Calculated properties

compound	symmetry	system	theory	remark	result
molybdenum trioxide	P6<sub>3</sub>/m, hexagonal	O monovacancy, site 6h at 0.01 0.28 0.25, in equilibrium with the phases into which the crystal would decompose	r2SCAN with HSE06 band edges	further charges may be stable	formation energy at the VBM for charge state +2 -2.61 eV; formation energy at the VBM for charge state +1 -0.65 eV; formation energy at the VBM for charge state 0 2.89 eV
zinc silicate	I-42d, tetragonal	Si monovacancy, in the growth that favours it most	r2SCAN with HSE06 band edges	further charges may be stable	formation energy at the VBM for charge state -2 12.20 eV; formation energy at the VBM for charge state -3 15.84 eV; formation energy at the VBM for charge state -4 19.99 eV
AgGaSiSe<sub>4</sub>	I-4, tetragonal	Ga-site vanadium, in the growth that favours it most	r2SCAN+rVV10 with HSE06 band edges	-	formation energy at the VBM for charge state +2 0.40 eV; formation energy at the VBM for charge state +1 0.21 eV; formation energy at the VBM for charge state 0 0.71 eV; formation energy at the VBM for charge state -1 2.48 eV; formation energy at the VBM for charge state -2 5.39 eV; formation energy at the VBM for charge state -3 7.91 eV
K2AuP	Cmcm	Sr on K's site, in the growth that favours it most	r2SCAN+rVV10 with HSE06 band edges	-	formation energy at the VBM for charge state +1 -0.52 eV; formation energy at the VBM for charge state 0 0.94 eV